When SnPt3S8 in #164 is calculated with r²SCAN-L (remark: doubtful: it includes the strain energy of another functional's geometry), the formation energy from the elements is -0.44 eV per atom.
We ran r²SCAN on Ag2Sb2SeS5 in Cm (at 3 GPa) and found that its maximum distance from Ag to its first-shell neighbors is 2.742 angstrom and its ΔV/V is -7.198 %.
When Ag2MnTeO6 in #146 is calculated with mBEEF (remark: doubtful), the hole conductivity effective mass (directional harmonic mean) is 2.233 m_e.
When Hf3MnPd12 in P4/mmm (+4.5% shear strain between [001] and [110]) is calculated with HSE06 (remark: doubtful: the result may have an error that comes from the set-up or the analysis), the largest atomic spin magnetic moment is 4.556 Bohr magnetons.
When titanium diselenide in #194 is calculated with r²SCAN+D3(BJ), the formation energy from the elements is -1.17 eV per atom.
When NaZn4As3 in #166 is calculated with SCAN+rVV10 (remark: doubtful: the gap is so narrow that the bands may be crossed or inverted), the computed E_gap is 0.14 eV.
We ran LDA on MgScIr4 in #216 and found that its bulk modulus K is 249 GPa.
When carbon diselenide in #205 is calculated with G0W0+BSE, the lowest direct exciton binding energy is 1.778 eV, the lowest bright exciton energy is 3.184 eV and the BSE refractive index at 589 nm is 2.061.
We ran HLE16 on CsSrBi in #129 (pressure: 2 GPa) and found that its strong-absorption edge at α = 10 × 10⁴ cm⁻¹ is 2.473 eV, its reflectance (589 nm) is 25.06 %, its real refractive index (589 nm) is 3.005, its extinction coefficient at 589 nm is 0.006, its real refractive index (193 nm) is 0.913 and its extinction coefficient at 193 nm is 1.184.
When WNb in #65 is calculated with AM05 (remark: doubtful: it includes the strain energy of another functional's geometry), the formation energy from the elements is -0.05 eV per atom.
When anatase-type tin dioxide is calculated with LDA, the formation energy from the elements is -1.95 eV per atom. When SnO2 (rutile, P42/mnm) is measured, the formation enthalpy is -138.8 kcal/mol.
When cesium hexachlorotantalate in #12 is calculated with vdW-DF-C09 (remark: doubtful: it relaxed to a cell whose proportions differ from the given one's by over 8%), the formation energy from the elements is -2.01 eV per atom. In the lab, CsTaCl6 (phase not stated) shows a formation enthalpy of -1410 kJ/mol (single crystal, 298 K).